We ran HISS on the tantalum tungsten molybdenum sulfide TaWMo2S8 (P3m1, trigonal) and found that its computed bandgap is 0.00 eV. We ran r²SCAN on intermetallic V2Pd8NiRu (C2/m, monoclinic) (under uniaxial strain of +1.6% in the [010] direction) and found that its softest optical mode frequency at q = 0 (negative if unstable) is -93.65 cm⁻¹. When AgAu2 (C2/m) is calculated with SevenNet-l3i5 (machine-learned potential), the volume per atom is 18.1 Å³/atom. When Nb4V2CN5 (P3m1, trigonal) is calculated with HSE, the computed bandgap is 0.00 eV. When the iron ruthenium boride FeRuB2 (Imm2, orthorhombic) is calculated with r²SCAN, the softest optical mode frequency at q = 0 (negative if unstable) is 228.8 cm⁻¹. When SbPTeSe2 (Cm, monoclinic) is calculated with vdW-DF3-opt2 (remark: doubtful: it includes the strain energy of another functional's geometry), the E_form is -0.04 eV per atom. When VPbO2 (R-3m) (+1% uniaxial strain along [11-20]) is calculated with BEEF-vdW, the density of states within about 0.2 eV of the Fermi energy is 0.917 states/eV per atom, the average Fermi velocity is 2.197 10⁵ m/s, the spin polarisation near the Fermi level is 91.01 %, the maximum local spin moment is 1.737 μ_B, the strain energy is -1.593 meV per atom and the uniaxial tensile stress (negative in compression) is -0.422 GPa. We ran GGA-PBEsol on intermetallic ZrPd2 (I4/mmm, tetragonal) and found that its volume per atom is 16.7 Å³/atom.